We ran r²SCAN+rVV10 on the (105) surface of SrCdBi2 (I4/mmm) and found that its work function is 3.67 eV. When the (112) surface of Ni6GaAs (P4/mmm) is calculated with DFT (r2SCAN), the work function is 4.83 eV. When BRh3Zr(310) (Pm-3m) is calculated with DFT (r2SCAN), the work function is 4.45 eV. We ran DFT (r2SCAN) on Co8Pt3(113) (C2/m) and found that its work function is 5.07 eV. When S4SiY5(110) (I4/m) is calculated with DFT (r2SCAN), the work function is 2.21 eV. When IrLa5S4(110) (I4/m) is calculated with DFT (r2SCAN), the work function is 2.33 eV. When B2Pt5(001) (C2/m) is calculated with DFT (r2SCAN), the work function is 5.44 eV. We ran r²SCAN+rVV10 on Ag4Sc3Zn2(132) (Cccm) and found that its work function is 3.85 eV. When Ge5Mn12(110) (I4/m) is calculated with DFT (r2SCAN), the work function is 4.10 eV. When AlPd6V(113) (P4/mmm) is calculated with DFT (r2SCAN), the work function is 4.65 eV. When the (0001) surface of Mn4FeGe3 (P-31m) is calculated with DFT (r2SCAN), the work function is 4.14 eV. We ran DFT (r2SCAN) on Mn3S6Tl2(13-1) (C2/m) and found that its work function is 4.98 eV. When the (112) surface of Zr4CuAl (I422) is calculated with DFT (r2SCAN), the work function is 3.76 eV. When the (01-15) surface of YIr3 (R-3m) is calculated with DFT (r2SCAN), the work function is 4.22 eV. When CuHf2Si4(111) (Cmcm) is calculated with DFT (r2SCAN), the work function is 4.27 eV. We ran DFT (r2SCAN) on Co5CrTi6(132) (Cmmm) and found that its work function is 4.28 eV. When the (110) surface of Y2Ge5 (Pmmn) is calculated with DFT (r2SCAN), the work function is 3.76 eV. We ran DFT (r2SCAN) on As3GeZr2(001) (P-4m2) and found that its work function is 5.32 eV. When Be2Co(041) (Cmcm) (non-spin-polarized) is calculated with DFT (r2SCAN), the work function is 4.04 eV. We ran DFT (r2SCAN) on the (101) surface of Nb2Cr2C3 (C2/m) and found that its work function is 3.81 eV. When the (103) surface of TbAu2Si2 (I4/mmm) is calculated with DFT (r2SCAN), the work function is 4.44 eV. We ran r²SCAN+rVV10 on the (212) surface of YWN2 (Pnma) and found that its work function is 3.56 eV. When In4LaNi(112) (Cmcm) (non-spin-polarized) is calculated with DFT (r2SCAN), the work function is 3.95 eV. We ran DFT (r2SCAN) on the (001) surface of Sc3Hf2N4 (C2/m) and found that its work function is 3.71 eV.